Task: estimate the GGA-PBEsol result for the band of the symmetric Ru-Si stretch of SiH bonded to three Ru (mixed with the wag of H bonded to Ru and Si; one mode per cell) at the reacting site before the step Cl* + SiH3* → SiH3Cl (earlier: SiH3Cl dissociates at its bond to Cl) on adsorbate-free Ru(0001) (1.0 nm² cell) (remark: not checked against measurements).
Answer: infrared intensity (per cell, field normal to the surface) 1.9 km/mol

Q: What does GGA-PBEsol give for the band of the Si-H stretch of SiH bonded to three Si (one mode per cell) at the reacting site after the step SiH3Cl(g) → SiH2Cl* + H* (at neighbouring atoms of two dimers in one row (bare Si and bare Ge)) on bare Si(001)-2×1 (2.4 nm² cell) (remark: not checked against measurements; the product may have lower forms)?
A: The infrared intensity (per cell, field normal to the surface) is 9.0 km/mol.